Computed values

1. Au/Pd(100) system at a strain of −2%, a growth temperature of 380 K and a deposition flux of 0.5 monolayers/s: VASP (PBE) step-descent barrier 0.488 eV, base-10 logarithm of the areal density of islands in cm⁻² 12.42, seed-layer fraction not covered at 1 monolayers 1.66 %, atoms incorporated in the seed via site exchange 0.0 %
2. Cu on the Pd(100) seed (0.002 ML/s deposition at 250 K): PBE step-descent barrier 0.503 eV